Computed values

| Formula | Symmetry | Functional | Remark | Magnetization M [Bohr magnetons per atom] |
|---|---|---|---|---|
| GeWO5 | I-4 | DFT (r2SCAN) | - | 0.00 |
| Ag2F | R-3m | DFT (r2SCAN) | - | 0.00 |
| PdTe3 | R-3m | r²SCAN+rVV10 | - | 0.00 |
| LaBiO4 | Cmc2_1 | hybrid DFT (HSE06) | - | 0.00 |
| Ba2BiAlTe3Se2 | Cmc2_1 | DFT (r2SCAN) | - | 0.00 |
| Sc7O2N5 | Immm | DFT (r2SCAN) | - | 0.00 |
| CuSi2P3 | Cc | hybrid DFT (HSE06) | - | 0.00 |
| BeWN2 | P6_3mc | hybrid DFT (HSE06) | - | 0.00 |
| TlPN2 | I-42d | DFT (r2SCAN) | - | 0.00 |
| WMo2Se2S4 | Cmcm | HSE06+D3 | - | 0.00 |
| KCu3S2 | R-3m | r²SCAN+rVV10 | - | 0.00 |
| RbCu3Sc2Te5 | Cmcm | DFT (r2SCAN) | - | 0.00 |
| Ta16B15 | C2 | DFT (r2SCAN) | - | 0.00 |
| MoRe4N3 | P-6m2 | DFT (r2SCAN) | - | 0.00 |
| NH4Cl | P-43m | rev-vdW-DF2 | - | 0.00 |
| CaGa2N2 | P-6m2 | DFT (r2SCAN) | - | 0.00 |
| Mg3Al3N5 | R3m | DFT (r2SCAN) | - | 0.00 |
| SrNi2F6 | P-31m | r²SCAN+U | the magnetic order is undecided | 0.44 |
| Sc3MgIr4 | Im-3m | DFT (r2SCAN) | - | 0.00 |
| Ni2Ge | P-62m | DFT (r2SCAN) | - | 0.00 |
| BaIr2B2 | I4/mmm | DFT (r2SCAN) | - | 0.00 |
| Ca7Sn2Bi2 | R-3m | DFT (r2SCAN) | - | 0.00 |
| La3Ga2AlCr2O12 | P1 | DFT (r2SCAN) | - | 0.00 |
| SrOs2Be2 | I4/mmm | DFT (r2SCAN) | - | 0.00 |
| KCaHF2 | Pnma | DFT (r2SCAN) | - | 0.00 |
| Sr8Mn7O22 | Cmce | r²SCAN+U | - | 0.00 |
| Be4SiP4 | P-43m | DFT (r2SCAN) | - | 0.00 |
| TiTaVO6 | P-42_1m | DFT (r2SCAN) | the magnetic order is undecided | 0.22 |
| Be4V2O9 | P-4 | DFT (r2SCAN) | - | 0.00 |
| Hf2AsSe2 | R-3m | r²SCAN+D4 | - | 0.00 |
| Mg6TiO8 | Fm-3m | DFT (r2SCAN) | - | 0.00 |
| Sn4As3 | R-3m | DFT (r2SCAN) | - | 0.00 |